compound  system  theory  remark  result
Pca2₁ HfO2 with 6.25% Al on cation sites, compensated by vacancies on 1.56% of O sites  ε = -2% (biaxial), (111) film, Hf30Al2O63 SQS supercell, uniform P reversal, oxygen moving across the cation planes via a Pbcm structure  HSE06 on r2SCAN+rVV10 geometries  the polar phase is strongly distorted  calculated electronic band gap (at the transition state) 5.24 eV
c-diindium trioxide  O self-interstitial (O_i), charge -1, spin 1/2, about C1 symmetry, nucleus: In with 7 O at 2.18 to 2.43 Å, 2.43 Å from the atom with the most spin  HSE06  this charge is never the stable one; the isotropic part lacks core polarization  isotropic hyperfine coupling constant a_iso for ¹¹⁵In -48.1 MHz; anisotropic ¹¹⁵In hyperfine interaction constant b (A∥ = a + 2b) -1.01 MHz
methyl-terminated amorphous SiO2 with residual OH (2.8 Si-CH3 and 1.4 OH per nm²), a model of SiOCH  reaction Co(CO)3(NO) → Co(CO)2(NO)* + CO, 1.45 nm² supercell, gas pressure 10 Pa  transition-state theory on rev-vdW-DF2//r2SCAN+rVV10  this method missed its lab check on sticking probabilities; one patch of a glass that a learned potential made; the slab may have a lower form  log10(net TOF / s⁻¹) at 150 °C, without competing reactions -12.5; log10(net TOF / s⁻¹) at 250 °C, without competing reactions -10.0; log10(net TOF / s⁻¹) at 350 °C, without competing reactions -8.3; log10(net TOF / s⁻¹) at 450 °C, without competing reactions -7.0
rocksalt AlN co-doped with 4.17% Be on the cation sublattice and 4.17% O on the anion sublattice  zero stress, one Al46Be2N46O2 special quasirandom structure (SQS)  r²SCAN  the same calculation in r2SCAN+rVV10 missed its lab check  E − Ewz 349.7 meV per formula unit
a-In-Ga-O (cation ratio In:Ga = 1:1)  In atom (bonded to 6 O; 3.68 Å from the defect) at interstitial H (charge -1; as H on metal; nearest metals Ga at 1.7 Å, Ga at 2.2 Å, In at 2.3 Å, In at 2.9 Å and Ga at 3.1 Å)  r²SCAN  such values missed their lab check, which had only other elements; a learned potential made the glass; usually not the lowest form at this charge; includes a lasting rearrangement of the glass  ¹¹⁵In NQCC (C_Q) -226 MHz; quadrupole asymmetry parameter η 0.27
pristine C54 TiSi2(001)  surface Ti atom (bonded to 8 Si, and to 5 C of the adsorbate; 0.5 Å above the adsorbate-free surface's top heavy atom) beside reacted Pt(MeCp)Me3 (split into C3H9Pt (on Si and Ti) and C6H7 (on Ti)), adsorbed at an areal density of 0.64/nm²  r2SCAN ΔSCF on r2SCAN+rVV10 geometries  its lab check passed, but had no case like this; the thin slab distorts; the surface is metastable, as it has a lower form; its calibration, in a metal, may not carry over; other products may be lower  Ti 2p3/2 core-level binding energy relative to EF (calibrated against one experimental peak) 454.25 eV
CNH2(ads) → CNH(ads) + H(ads) on Si-terminated NbSi2(10-12)  -  rev-vdW-DF2  not checked against measurements; the surface itself rearranges  energy change of the surface reaction, each species adsorbed on its own -0.47 eV
Cl_O in a-InGaZnO4  O site, d(O–Ga) = 1.83, 1.85 Å and d(O–Zn) = 1.96 Å in the pristine structure, EF = E_CBM, chemical potentials from ½Cl2 and ½O2  r²SCAN  a learned potential made the glass; not checked against measurements; one site in one model; in a larger cell the conduction band may take its electrons; the ion has left its site, so it's more like an interstitial near a neutral vacancy  formation energy of the defect in the -1 charge state 3.41 eV